Task: estimate the r2SCAN+rVV10//rev-vdW-DF2 result for Mo(NH3)Cl* dissociation to MoCl* + NH3* on β-Mo2N(001) (Mo/N termination) (remark: the same calculation in rev-vdW-DF2 missed its lab check).
Answer: E_a from the adsorbed reactant 0.87 eV

Task: estimate the LC-ωPBE-D3(BJ)/SMD//B3LYP-D4 result for Si–N bond cleavage by H3PO4 together with H3O⁺ in the silicon nitride cluster model Si(NHSiH3)2(OH)-NHSiH3 in aqueous solution (explicit solvation by 3 extra waters, 1 molar etchant in preassociated form, associative channel, distinct from the lowest channel identified) (remark: this method missed its lab check; ωB97M-V's Si-N barriers are far below those from measured etch rates).
Answer: effective activation Gibbs energy at 25 °C (maximum rise above the lowest preceding minimum, reactants included) 40.1 kJ mol⁻¹

Q: What does r²SCAN give for an extra H atom in amorphous Ta2N (mean over cells, most stable site half filled in equilibrium with ideal H2 gas) (remark: not checked against measurements; a learned potential made the glass)?
A: The gas pressure at 25 °C as log₁₀(p/bar) is -13.2, the gas pressure at 100 °C as log₁₀(p/bar) is -9.2 and the gas pressure at 400 °C as log₁₀(p/bar) is -2.0.

Q: What does r2SCAN+rVV10//rev-vdW-DF2 give for a layer of adsorbed NH on N-terminated ε-TaN(10-11) (supercell area of 1.12 nm²) (remark: not checked against measurements; the surface itself rearranges)?
A: The E_form per adsorbate (mean, 12.5 nm⁻², reference states NH3(g), H2(g)) is 0.07 eV.